Simulation summary

formula, space group, system, functional, remark, result
Sc2NiSi, P21/m, -, r2SCAN+rVV10, -, ratio of the two largest principal plasma energies (smaller/larger) 0.51; solar-weighted absorptance of a planar surface 44 %; daylight transmittance at a film thickness of 10 nm 27 %; negative of the ratio of the real to the imaginary part of the permittivity at 633 nm 0.10; reflectivity at 633 nm 54 %; reflectance difference between polarizations at 633 nm 4 points
In2Te2S, Cc, -, G0W0@r2SCAN, -, G₀W₀ onset energy for fast impact ionization by hot electrons 5.35 eV; G0W0 onset of fast hole-initiated impact ionisation 4.1 eV; G_0W_0 lifetime τ_e at E − E_CBM = 15 eV 0.52 fs; calculated G₀W₀ bandgap E_g entering the impact ionisation rates 2.19 eV
Na3HfNbSi3O12, Cc, -, HSE06 hybrid DFT, -, ε(0) 12
V4SiN3, P63/mmc, -, DFT (PBEsol), -, atomic volume 10 Å³ per atom
CaThNb2O8, C2, -, r2SCAN meta-GGA, -, "percentage of the positive CTE contribution offset by negative-Grüneisen modes at room temperature (r2SCAN) 0.00 %; α_V/3 at room temperature (r2SCAN, full QHA) 14.1 10⁻⁶/K; isochoric thermal pressure coefficient γ_V over the range 300 to 1000 K from r²SCAN 4.74 MPa/K"
Th3OsTe2, Cmcm, without spin polarization, HSE06 hybrid DFT, -, enthalpy of formation -1.0 eV atom⁻¹
Ba3Cu2O5, Immm, -, r2SCAN+U, -, bulk modulus K 97 GPa
Y3Ge3Si2, Fdd2, -, r2SCAN meta-GGA, -, calculated energy band gap 0.0 eV
Ga2SnTe, I-42d, temperature: 800, "PET-MAD, by classical dynamics at 300 K", -, α_L(300 K) from MD with a universal MLIP 10.4 10⁻⁶/K
TmCuTe2, P3m1, -, DD-r2SCANH, 4f levels left out, calculated energy band gap 1.3 eV
Ba5Bi2O2, P4/mmm, -, r2SCAN meta-GGA, -, bulk modulus K 38 GPa
MnPt7Ge2, I4/mmm, -, r2SCAN meta-GGA, -, maximum on-site magnetic moment 4.17 μ_B; J_s 0.00 T; magnitude of the spin polarization at the Fermi level 0.00 %; energy of the lowest non-ferromagnetic order relative to the ferromagnetic state -9 meV per magnetic atom
Ba2SnTe3, C2/m, "temperature: 600, bands: hse06, carriers: electrons, doping: 19", strained cells' stresses (r2SCAN+rVV10), -, longitudinal modulus used as AMSET input 59 GPa
Sc3Rh2Ga9, Immm, -, DFT (PBEsol), -, 300 K nanowire resistivity for a square cross section 8 nm on a side 58.3 μΩ·cm
Cu2InAlSe2S2, P1, -, r2SCAN+rVV10, -, enthalpy of formation -0.7 eV atom⁻¹
MgCr4Se8, F-43m, -, r2SCAN meta-GGA, -, ρ 5.02 g cm⁻³; formation energy with respect to competing phases 46 meV/atom; atomisation energy per atom 3.59 eV atom⁻¹; DOS(E_F) 0.16 per eV per atom
chalcopyrite MgSnP2, -, -, Boltzmann equation in r2SCAN+rVV10, -, "proportion of κ_L due to wave-like phonon tunnelling at room temperature (Boltzmann equation, r2SCAN) 0.71 %; κ_L anisotropy (max/min) at room temperature from the r²SCAN phonon BTE 1.13; r2SCAN BTE phonon thermal conductivity κ_ph in the direction of poorest heat conduction at room temperature 17.92 W/m-K; average phonon linewidth-to-frequency ratio at room temperature from the Boltzmann transport equation with r2SCAN 0.75 %; orientation-averaged phonon thermal conductivity at room temperature from r²SCAN Boltzmann transport calculations 18.70 W/m-K"
Y3O, R-3c, -, r2SCAN+rVV10, -, maximum on-site magnetic moment 0.15 μ_B; J_s 0.00 T; magnitude of the spin polarization at the Fermi level 0.00 %
lanthanum platinum borocarbide, I4/mmm, -, "r2SCAN, from the optical spectrum", -, plasma frequency of the conduction electrons 4.87 eV
CuMg2AlSe4, Pmn21, -, HSE06 hybrid DFT, -, calculated lowest direct bandgap 2.79 eV
InNbO3, R-3, -, ensemble Monte Carlo (on r2SCAN's valleys corrected by HSE06), with couplings borrowed from higher states, maximum of the electron velocity–field curve 0.53 10⁷ cm/s; field strength at which the electron drift velocity rises to 90% of its maximum 1600 kV/cm; MC-simulated electron mobility μ_n along the applied field 8 cm²/(V s); average electron energy at 300 kV/cm 0.048 eV; transient electron drift velocity averaged over the initial 50 nm at 300 kV/cm 0.20 10⁷ cm/s; electron drift velocity under an applied field of 300 kV/cm 0.20 10⁷ cm/s
chalcopyrite CdSiAs2, I-42d, -, strained cells' stresses (r2SCAN+rVV10), -, longitudinal modulus used as AMSET input 117 GPa
Nb3B2, P4/mbm, -, r2SCAN meta-GGA, -, atomic volume 13 Å³ per atom
TbCu3S3, R-3, -, r2SCAN meta-GGA, -, enthalpy of formation -1.0 eV atom⁻¹